When the V(O)–Si(Al) center in α-Al2O3 in R-3c, #167 (in its lowest form at each charge) is calculated with HSE06 hybrid DFT (remark: the supercell may bias an open shell's anisotropy; not checked against measurements), the transition level above the valence band top at a hydrostatic volume change of -1.5% (-1/-2) is 7.040 eV, the transition level above the valence band top at a hydrostatic volume change of +1.5% (-1/-2) is 6.788 eV, the transition level above the valence band top at -2% biaxial strain in the (001) plane (-1/-2) is 7.314 eV, the transition level above the valence band top at +2% biaxial strain in the (001) plane (-1/-2) is 6.343 eV, the transition level above the valence band top at -1% strain under uniaxial stress along [100] in the most favourable orientation (-1/-2) is 6.994 eV and the transition level above the valence band top at +1% strain under uniaxial stress along [100] in the most favourable orientation (-1/-2) is 6.872 eV.
We ran HSE06 hybrid DFT on the V(O)–N(O) center in rutile GeO2 in P42/mnm, #136 (in its lowest form at each charge) (remark: the supercell may bias an open shell's anisotropy; not checked against measurements) and found that its transition level above the valence band top at a hydrostatic volume change of -1.5% (+2/+1) is 1.241 eV, its transition level above the valence band top at a hydrostatic volume change of +1.5% (+2/+1) is 1.290 eV, its transition level above the valence band top at -2% biaxial strain in the (001) plane (+2/+1) is 1.280 eV, its transition level above the valence band top at +2% biaxial strain in the (001) plane (+2/+1) is 1.265 eV, its transition level above the valence band top at -1% strain under uniaxial stress along [100] in the most favourable orientation (+2/+1) is 1.273 eV and its transition level above the valence band top at +1% strain under uniaxial stress along [100] in the most favourable orientation (+2/+1) is 1.270 eV.
When the point defect Zr(Mg) in rock-salt MgO (in its lowest form at each charge) is calculated with HSE06 hybrid DFT (remark: the supercell may bias an open shell's anisotropy; not checked against measurements), the transition level above the valence band top at a hydrostatic volume change of -1.5% (+2/+1) is 4.910 eV, the transition level above the valence band top at a hydrostatic volume change of +1.5% (+2/+1) is 4.938 eV, the transition level above the valence band top at -2% biaxial strain in the (001) plane in the most favourable orientation (+2/+1) is 4.832 eV, the transition level above the valence band top at +2% biaxial strain in the (001) plane in the most favourable orientation (+2/+1) is 4.872 eV, the transition level above the valence band top at -1% strain under uniaxial stress along [110] in the most favourable orientation (+2/+1) is 4.878 eV and the transition level above the valence band top at +1% strain under uniaxial stress along [110] in the most favourable orientation (+2/+1) is 4.867 eV.
When the point defect Au(Ga) in InGaZnO4 in P2/m, #10 (with its cations ordered, in its lowest form at each charge) is calculated with HSE06 hybrid DFT (remark: the supercell may bias an open shell's anisotropy; not checked against measurements), the transition level above the valence band top at a hydrostatic volume change of -1.5% (+1/0) is 0.692 eV, the transition level above the valence band top at a hydrostatic volume change of +1.5% (+1/0) is 0.727 eV, the transition level above the valence band top at -2% biaxial strain in the (001) plane (+1/0) is 0.898 eV, the transition level above the valence band top at +2% biaxial strain in the (001) plane (+1/0) is 0.548 eV, the transition level above the valence band top at -1% strain under uniaxial stress along [100] (+1/0) is 0.735 eV and the transition level above the valence band top at +1% strain under uniaxial stress along [100] (+1/0) is 0.687 eV.
When the point defect Cr(Si) in beta-Si3N4 in P63/m, #176 (in its lowest form at each charge) is calculated with HSE06 hybrid DFT (remark: the supercell may bias an open shell's anisotropy; not checked against measurements), the transition level above the valence band top at a hydrostatic volume change of -1.5% (-1/-2) is 4.273 eV, the transition level above the valence band top at a hydrostatic volume change of +1.5% (-1/-2) is 4.089 eV, the transition level above the valence band top at -2% biaxial strain in the (001) plane (-1/-2) is 4.467 eV, the transition level above the valence band top at +2% biaxial strain in the (001) plane (-1/-2) is 3.871 eV, the transition level above the valence band top at -1% strain under uniaxial stress along [100] in the most favourable orientation (-1/-2) is 4.177 eV and the transition level above the valence band top at +1% strain under uniaxial stress along [100] in the most favourable orientation (-1/-2) is 4.120 eV.
When the O(i)–Cl(O) center in monoclinic ZrO2 (in its lowest form at each charge) is calculated with HSE06 hybrid DFT (remark: the supercell may bias an open shell's anisotropy; not checked against measurements), the transition level above the valence band top at a hydrostatic volume change of -1.5% (-1/-2) is 5.187 eV, the transition level above the valence band top at a hydrostatic volume change of +1.5% (-1/-2) is 5.114 eV, the transition level above the valence band top at -2% biaxial strain in the (001) plane (-1/-2) is 5.278 eV, the transition level above the valence band top at +2% biaxial strain in the (001) plane (-1/-2) is 5.069 eV, the transition level above the valence band top at -1% strain under uniaxial stress along [100] (-1/-2) is 5.185 eV and the transition level above the valence band top at +1% strain under uniaxial stress along [100] (-1/-2) is 5.104 eV.
We ran HSE06 hybrid DFT on the H(i)–P(Si) center in 3C-SiC in F-43m, #216 (in its lowest form at each charge) (remark: the pair may not be bound; not checked against measurements) and found that its transition level above the valence band top at a hydrostatic volume change of -1.5% (+2/0) is 1.345 eV, its transition level above the valence band top at a hydrostatic volume change of +1.5% (+2/0) is 1.348 eV, its transition level above the valence band top at -2% biaxial strain in the (001) plane in the most favourable orientation (+2/0) is 1.282 eV, its transition level above the valence band top at +2% biaxial strain in the (001) plane in the most favourable orientation (+2/0) is 1.222 eV, its transition level above the valence band top at -1% strain under uniaxial stress along [110] in the most favourable orientation (+2/0) is 1.288 eV and its transition level above the valence band top at +1% strain under uniaxial stress along [110] in the most favourable orientation (+2/0) is 1.320 eV.
We ran HSE06 hybrid DFT on the V(Y)–N(O) center in bixbyite Y2O3 (in its lowest form at each charge) (remark: the supercell may bias an open shell's anisotropy; not checked against measurements) and found that its transition level above the valence band top at a hydrostatic volume change of -1.5% (+2/+1) is 2.143 eV, its transition level above the valence band top at a hydrostatic volume change of +1.5% (+2/+1) is 2.241 eV, its transition level above the valence band top at -2% biaxial strain in the (001) plane in the most favourable orientation (+2/+1) is 2.007 eV, its transition level above the valence band top at +2% biaxial strain in the (001) plane in the most favourable orientation (+2/+1) is 2.171 eV, its transition level above the valence band top at -1% strain under uniaxial stress along [110] in the most favourable orientation (+2/+1) is 2.142 eV and its transition level above the valence band top at +1% strain under uniaxial stress along [110] in the most favourable orientation (+2/+1) is 2.206 eV.
We ran HSE06 hybrid DFT on Re on Hf's site in monoclinic HfO2 in P21/c (in its lowest form at each charge) (remark: the supercell may bias an open shell's anisotropy; not checked against measurements) and found that its transition level above the valence band top at a hydrostatic volume change of -1.5% (0/-1) is 4.695 eV, its transition level above the valence band top at a hydrostatic volume change of +1.5% (0/-1) is 4.618 eV, its transition level above the valence band top at -2% biaxial strain in the (001) plane (0/-1) is 4.807 eV, its transition level above the valence band top at +2% biaxial strain in the (001) plane (0/-1) is 4.523 eV, its transition level above the valence band top at -1% strain under uniaxial stress along [100] (0/-1) is 4.701 eV and its transition level above the valence band top at +1% strain under uniaxial stress along [100] (0/-1) is 4.594 eV.
When the point defect Bi(Ga) in monoclinic Ga2O3 (in its lowest form at each charge) is calculated with HSE06 hybrid DFT (remark: the supercell may bias an open shell's anisotropy; not checked against measurements), the transition level above the valence band top at a hydrostatic volume change of -1.5% (+1/0) is 2.136 eV, the transition level above the valence band top at a hydrostatic volume change of +1.5% (+1/0) is 2.022 eV, the transition level above the valence band top at -2% biaxial strain in the (001) plane (+1/0) is 2.216 eV, the transition level above the valence band top at +2% biaxial strain in the (001) plane (+1/0) is 1.834 eV, the transition level above the valence band top at -1% strain under uniaxial stress along [100] (+1/0) is 2.099 eV and the transition level above the valence band top at +1% strain under uniaxial stress along [100] (+1/0) is 2.056 eV.
We ran HSE06 hybrid DFT on the point defect O(i) in wurtzite AlN (in its lowest form at each charge) (remark: the same atoms are lower as another defect; not checked against measurements) and found that its transition level above the valence band top at a hydrostatic volume change of -1.5% (+1/0) is 1.050 eV, its transition level above the valence band top at a hydrostatic volume change of +1.5% (+1/0) is 1.103 eV, its transition level above the valence band top at -2% biaxial strain in the (001) plane (+1/0) is 0.970 eV, its transition level above the valence band top at +2% biaxial strain in the (001) plane (+1/0) is 1.081 eV, its transition level above the valence band top at -1% strain under uniaxial stress along [100] in the most favourable orientation (+1/0) is 1.081 eV and its transition level above the valence band top at +1% strain under uniaxial stress along [100] in the most favourable orientation (+1/0) is 1.095 eV.
We ran HSE06 hybrid DFT on the point defect As(Ga) in ZB GaAs (in its lowest form at each charge) and found that its transition level above the valence band top at a hydrostatic volume change of -1.5% (+1/0) is 0.834 eV, its transition level above the valence band top at a hydrostatic volume change of +1.5% (+1/0) is 0.796 eV, its transition level above the valence band top at -2% biaxial strain in the (001) plane (+1/0) is 0.752 eV, its transition level above the valence band top at +2% biaxial strain in the (001) plane (+1/0) is 0.640 eV, its transition level above the valence band top at -1% strain under uniaxial stress along [110] (+1/0) is 0.759 eV and its transition level above the valence band top at +1% strain under uniaxial stress along [110] (+1/0) is 0.769 eV.
When the point defect Cr(Si) in alpha-quartz SiO2 in P3221, #154 (in its lowest form at each charge) is calculated with HSE06 hybrid DFT (remark: the supercell may bias an open shell's anisotropy; not checked against measurements), the transition level above the valence band top at a hydrostatic volume change of -1.5% (+1/0) is 1.559 eV, the transition level above the valence band top at a hydrostatic volume change of +1.5% (+1/0) is 1.519 eV, the transition level above the valence band top at -2% biaxial strain in the (001) plane (+1/0) is 1.587 eV, the transition level above the valence band top at +2% biaxial strain in the (001) plane (+1/0) is 1.479 eV, the transition level above the valence band top at -1% strain under uniaxial stress along [100] in the most favourable orientation (+1/0) is 1.547 eV and the transition level above the valence band top at +1% strain under uniaxial stress along [100] in the most favourable orientation (+1/0) is 1.514 eV.
We ran HSE06 hybrid DFT on Ge on P's site in zinc-blende InP in F-43m (in its lowest form at each charge) and found that its transition level above the valence band top at a hydrostatic volume change of -1.5% (0/-1) is 0.254 eV, its transition level above the valence band top at a hydrostatic volume change of +1.5% (0/-1) is 0.265 eV, its transition level above the valence band top at -2% biaxial strain in the (001) plane in the most favourable orientation (0/-1) is 0.242 eV, its transition level above the valence band top at +2% biaxial strain in the (001) plane in the most favourable orientation (0/-1) is 0.202 eV, its transition level above the valence band top at -1% strain under uniaxial stress along [110] in the most favourable orientation (0/-1) is 0.246 eV and its transition level above the valence band top at +1% strain under uniaxial stress along [110] in the most favourable orientation (0/-1) is 0.246 eV.
When the point defect Ti(Si) in diamond cubic Si in Fd-3m, #227 (in its lowest form at each charge) is calculated with HSE06 hybrid DFT, the transition level above the valence band top at a hydrostatic volume change of -1.5% (0/-1) is 0.952 eV, the transition level above the valence band top at a hydrostatic volume change of +1.5% (0/-1) is 0.936 eV, the transition level above the valence band top at -2% biaxial strain in the (001) plane in the most favourable orientation (0/-1) is 0.790 eV, the transition level above the valence band top at +2% biaxial strain in the (001) plane in the most favourable orientation (0/-1) is 0.709 eV, the transition level above the valence band top at -1% strain under uniaxial stress along [110] in the most favourable orientation (0/-1) is 0.858 eV and the transition level above the valence band top at +1% strain under uniaxial stress along [110] in the most favourable orientation (0/-1) is 0.894 eV.
When the point defect Co(C) in cubic diamond (C) (in its lowest form at each charge) is calculated with HSE06 hybrid DFT (remark: a doubtful electronic state), the transition level above the valence band top at a hydrostatic volume change of -1.5% (0/-1) is 3.339 eV, the transition level above the valence band top at a hydrostatic volume change of +1.5% (0/-1) is 3.259 eV, the transition level above the valence band top at -2% biaxial strain in the (001) plane in the most favourable orientation (0/-1) is 3.307 eV, the transition level above the valence band top at +2% biaxial strain in the (001) plane in the most favourable orientation (0/-1) is 2.863 eV, the transition level above the valence band top at -1% strain under uniaxial stress along [110] in the most favourable orientation (0/-1) is 3.247 eV and the transition level above the valence band top at +1% strain under uniaxial stress along [110] in the most favourable orientation (0/-1) is 3.272 eV.